Simulation summary

crystal; symmetry; system; theory; remark; result
N on Si's site near the interface of pseudomorphic Si0.75Ge0.25 on Si(001); -; 0.3 Å into the Si from interface 1; HISS; "one site in one model; the same calculation in HSE06 missed its lab check"; "transition level above valence band of Si0.75Ge0.25 (+1/0) 0.15 eV; transition level above valence band of Si0.75Ge0.25 (0/-1) 0.91 eV"
amorphous InGaZnO4 surface carrying 6.9 × 10¹⁴ OH/cm²; -; band of the antisymmetric C-H stretch of CH3 bonded to C (4 modes per cell) at the reacting site before the step O-SiH2(NEt2)* + H2O → O-SiH2(OH)* + HNEt2 (earlier: SiH2(NEt2)2 binds at O-H and loses NEt2 as HNEt2), 1.2 nm² cell; PBEsol; "not checked against measurements; one small patch, and a learned potential made the glass; rough, from few k-points"; infrared intensity (per cell, summed over both in-plane directions) 45 km/mol
ordered Ga0.75Al0.25P; P-43m; substitutional nitrogen impurity at the phosphorus site (N(P)), an ordered alloy, with the pure elements as reservoirs; rev-vdW-DF2 with HSE06 band edges; not checked against measurements; "formation energy with Fermi level in mid gap 0.48 eV; most stable charge with Fermi level in mid gap 0.00 e"
Sn-alloyed polar Pca2₁ HfO2 with Sn on 6.25% of cation sites; -; (001) film at +2% biaxial strain, one quasi-random Hf30Sn2O64 cell, uniform polarization reversal with the polar and spacer layers swapping roles; HSE06 on r2SCAN+rVV10 geometries; "not checked against measurements; the path passes a structure below both polar states; may be too low, as this method's own top may lie elsewhere"; switching barrier 5.0 meV per formula unit
O vacancy close to the interface of a HfO2/SiO2 gate stack on Si0.75Ge0.25(001) biaxially strained to match Si; -; 1.2 Å into the amorphous SiO2 from interface 1, the upper (001) face of Si0.75Ge0.25 against SiO2, total charge 0, reaction: Si-Si + HF → Si-F + H-Si; r2SCAN + harmonic transition-state theory; "one path at one site in one model; may include a change elsewhere in the stack; only H's modes are counted, with one too many at the saddle; no tunnelling; not checked against measurements"; "kinetic isotope effect on the forward rate, hydrogen over deuterium (at 125 °C) 2.7; kinetic isotope effect on the forward rate, hydrogen over deuterium (at 400 °C) 1.7; kinetic isotope effect on the reverse rate, hydrogen over deuterium (at 125 °C) 1.5; kinetic isotope effect on the reverse rate, hydrogen over deuterium (at 400 °C) 1.2"
slab of W(110) with preadsorbed O (0.50 ML, 2×1 pattern, threefold hollow positions) and 10.6 Cl atoms subsequently adsorbed per nm²; -; 1.13 nm² cell; r2SCAN+rVV10; a rebuilt layer, which a real surface needn't reach; "mean Bader charge before the modification (surface W bonded to 1 Cl of the added atoms) 0.57 e; mean Bader charge after the modification (surface W bonded to 1 Cl of the added atoms) 0.78 e; mean length of the intact back bonds to O, W before the modification (surface W bonded to 1 Cl of the added atoms) 2.592 Å; mean length of the intact back bonds to O, W after the modification (surface W bonded to 1 Cl of the added atoms) 2.575 Å"
reaction Mo(PhEt)2* + O* → Mo(PhEt)* + cyclo[C(CH2CH3)(O)CHCHCHCHCH]* on Mo(321) precovered with 7.8 O per nm²; -; 1.67 nm² cell, PhEt: ethylbenzene; harmonic transition-state theory on optB88-vdW//rev-vdW-DF2; "the same calculation in rev-vdW-DF2 missed its lab check on clean surfaces' barriers; a pose with a barely broken bond is lower; an adsorbate's ring lies on the surface, and has nearly left its metal; an adsorbed state may be short-lived; the layer rearranges into a higher form than its reference, and a lower one may exist; the barrier may be far too high, as the path may not begin at the reactant's lowest pose; the path may rise further; the barrier may be too low, as DFT didn't follow the whole path; a lower path may have been missed; only an estimate, as no saddle converged; may be too fast, as any rise to the separated fragments isn't counted"; "log10 of the forward rate constant in s⁻¹ (200 °C, per site at unit coverages) -32.1; log10 of the forward rate constant in s⁻¹ (300 °C, per site at unit coverages) -24.6; log10 of the forward rate constant in s⁻¹ (400 °C, per site at unit coverages) -19.3"
α-cristobalite SiO2(101) surface with 4.9 single silanol groups per nm²; -; "surface O atom (bonded to H and Si, and to La of the adsorbate; 0.2 Å below the adsorbate-free surface's top heavy atom) beside the adsorbed product of the step O-La(C5H5)2* + O3 → O-La(C5H5)(C5H5O3)* (earlier: LaCp3 binds at O-H and loses Cp as CpH), coverage 0.61 per nm²"; PBEsol ΔSCF on r2SCAN+rVV10 geometries; "its lab check passed, but had no case like this; the product may have lower forms"; "core-level O 1s binding energy (from the vacuum level of the adsorbate-free surface, calibrated to one measured line) 537.89 eV; core-level O 1s binding-energy shift (relative to the substrate's own line) -0.05 eV"
pristine Si0.5Ge0.5(100) with buckled dimers in a p(2×2) arrangement; -; "surface Ge atom (bonded to 3 Si, and to B of the adsorbate; 0.4 Å below the adsorbate-free surface's top heavy atom) beside reacted BF3 (split into BF2 (on Ge) and F (on Si)), coverage 0.82 per nm²"; HSE06 ΔSCF on r2SCAN+rVV10 geometries; "its lab check passed, but had no case like this; one random arrangement of the alloy; a 3p hole stands in for the 3d one; other products may be lower"; "core-level Ge 3d5/2 binding energy (from the vacuum level of the adsorbate-free surface, calibrated to one measured line) 34.12 eV; core-level Ge 3d5/2 binding-energy shift (relative to the substrate's own line) 0.18 eV"
gas-phase dissociative electron attachment e⁻ + Cu(nacnac)(CNMe) → Cu(CNMe) + nacnac⁻; -; CNMe: methyl isocyanide, nacnac: N,N'-dimethyl-2,4-pentanediiminato; B2GP-PLYP-D3(BJ)//ωB97X-D3(BJ); not checked against measurements; thermochemical threshold energy at 0 K 2.84 eV
zincblende AlP; F-43m; substitutional boron impurity at the phosphorus site (B(P)); DD-RSH-CAM; -; "distance from the B atom to its nearest neighbour, Al (charge +1) 2.16 Å; displacement of the B atom from the lattice site (charge +1) 0.52 Å"
Ti2AlC; P6_3/mmc; Bi-on-Al substitution; r2SCAN; not checked against measurements; solution energy (against bulk Bi and bulk Al) -0.10 eV